Calculations on MoCl$_5$ on clean Al(111) (coverage 0.91 per nm², intact) with r2SCAN+rVV10 yield an adsorption-induced work function change of 1.31 eV and an absolute Hirshfeld spin moment of the adsorbate of 2.85 μB.